Simulation summary

short-circuited W(110)/HfO2(001)/W(110) capacitor with a polar Pca2_1 film, 8 cation planes thick, bcc W strained to fit the film, abrupt single-domain model, polarization counted from cubic fluorite, with 1/2 N added for each outermost cation at its top interface, polarized toward the top interface by HSE06 band edges on the r2SCAN+rVV10 line-up (remark: this method missed its lab check) -> electron SBH at the interface on the tail side of the polarization vector 2.22 eV, n-type SBH (polarization into the interface) 2.40 eV, Φ_p (P pointing away from the interface) 3.93 eV, Φ_p (P pointing toward the interface) 3.75 eV
short-circuited W(110)/Hf0.5Zr0.5O2(001)/W(110) capacitor with a polar Pca2_1 film, 8 cation planes thick, ordered alloy, bcc W strained to fit the film, abrupt single-domain model, polarization counted from cubic fluorite, with Zr in place of all the outermost cations at its top interface, polarized away from the top interface by RPBE on r2SCAN+rVV10 geometries (remark: the same calculation in HSE06 missed its lab check) -> electron SBH at the interface on the tail side of the polarization vector 1.42 eV, n-type SBH (polarization into the interface) 1.83 eV, Φ_p (P pointing away from the interface) 2.75 eV, Φ_p (P pointing toward the interface) 2.33 eV